Calculations on HfZr2SSe5 (space group Cm) with rev-vdW-DF2 yield a formation energy from the elements of -1.47 eV atom⁻¹.
With r2SCAN-L, we obtain for hexagonal La₂Ni₃Si (space group P-6m2, No. 187) a formation energy from the elements of -0.53 eV atom⁻¹.
Calculations on tetragonal Ru₅Si₄Ti (space group P4/mmm, No. 123) with DFT-r2SCAN yield a formation energy from the elements of -0.70 eV atom⁻¹.
Calculations on tetragonal Ga₅ScZn (space group P4/mmm, No. 123) with DFT-r2SCAN yield a formation energy from the elements of -0.21 eV atom⁻¹.
Calculations on Sc6O (space group P-31m) with optB88-vdW yield a formation energy from the elements of -0.92 eV atom⁻¹.
With DFT-r2SCAN, we obtain for hexagonal N₃Ta₂Zr (space group P-62c, No. 190) a formation energy from the elements of -1.48 eV atom⁻¹.
With LAK, we obtain for orthorhombic B₄Ni₂Ta (space group Immm, No. 71) (remark: doubtful: it includes the strain energy of another functional's geometry) a formation energy from the elements of -0.40 eV atom⁻¹.
Calculations on monoclinic S₆Sn₂Ti (space group C2/m, No. 12) with DFT (LDA) (remark: doubtful: it includes the strain energy of another functional's geometry) yield a formation energy from the elements of -0.74 eV atom⁻¹.
With MACE-MPA-0 (machine-learned potential), we obtain for Sr2TaNbO7 (space group Cm) a formation energy from the elements of -3.09 eV atom⁻¹.
Calculations on Ba2Li2CoO2Se2 (space group I4/mmm) with DFT-PBEsol yield a formation energy from the elements of -1.67 eV atom⁻¹.
Calculations on orthorhombic Al₉NbTaW (space group Fmm2, No. 42) with GAM yield a formation energy from the elements of -0.28 eV atom⁻¹.
Calculations on WCuNi2 (space group I-4m2) with PET-OMat-S (machine-learned potential) yield a formation energy from the elements of 0.13 eV atom⁻¹.
Calculations on rhombohedral CIn₂Sc₂ (space group R-3m, No. 166) with optPBE-vdW yield a formation energy from the elements of -0.50 eV atom⁻¹.
With r2SCAN+SOC, we obtain for cubic Au₃In (space group Pm-3m, No. 221) (remark: doubtful: it includes the strain energy of another functional's geometry) a formation energy from the elements of -0.11 eV atom⁻¹.
Calculations on orthorhombic Ca₄Ge₃SiZn₄ (space group Imm2, No. 44) with DFT-PBEsol yield a formation energy from the elements of -0.54 eV atom⁻¹.
Calculations on monoclinic In₄SSe₂Te (space group Cm, No. 8) with r2SCAN+rVV10 (remark: doubtful: it includes the strain energy of another functional's geometry) yield a formation energy from the elements of -0.60 eV atom⁻¹.
With DFT-r2SCAN, we obtain for monoclinic NaRbS₂Zn (space group C2/c, No. 15) a formation energy from the elements of -1.23 eV atom⁻¹.
With WC, we obtain for tetragonal IrY₃Zn₂ (space group P4/mmm, No. 123) a formation energy from the elements of -0.53 eV atom⁻¹.
Calculations on rhombohedral boron monoselenide (BSe) (space group R-3m, No. 166) with rev-vdW-DF2 yield a formation energy from the elements of -0.16 eV atom⁻¹.
Calculations on monoclinic BiLaNa₂Te₄ (space group P2/m, No. 10) with DFT-PBEsol yield a formation energy from the elements of -0.93 eV atom⁻¹.
With SevenNet-l3i5 (machine-learned potential), we obtain for monoclinic Ag₂ScSe₆Sr₂Y (space group Cm, No. 8) a formation energy from the elements of -1.45 eV atom⁻¹.
As measured, Ca2P2O7 (phase not stated) has a formation enthalpy of -3338.8 kJ/mol (single crystal, 298 K). Calculations on monoclinic dicalcium diphosphate (Ca₂P₂O₇) (space group C2/m, No. 12) with AM05 yield a formation energy from the elements of -2.79 eV atom⁻¹.
Calculations on orthorhombic AgCsMgS₂ (space group Cmme, No. 67) with DFT-r2SCAN yield a formation energy from the elements of -1.22 eV atom⁻¹.
Calculations on Ni2PdGe (space group P4/mmm) with MACE-MPA-0 (machine-learned potential) yield a formation energy from the elements of -0.26 eV atom⁻¹.